LDA run on Ga6N5P (space group P3m1) (remark: doubtful: it includes the strain energy of another functional's geometry) finished: E_form = -0.60 eV per atom
Tersoff (force field) run on ZnO (space group F-43m), -4.5% biaxial strain in the (110) plane finished: wavenumber of the lowest-lying optical phonon at the Brillouin zone centre (negative if imaginary) = 557.1 cm^-1
PBEsol run on niobium vanadium nitride NbVN₂ (space group Pmm2), -0.5% uniaxial strain parallel to [100] finished: largest Nb–ligand distance in the first coordination shell = 2.238 Å, avg. transverse strain εT = 0.109 %
PBEsol run on cobalt cadmium chromium oxide CoCdCr₄O₈ (space group F-43m), lattice fixed to that of CoZnCr₄O₈ finished: total magnetic moment per atom = 1.07 μB per atom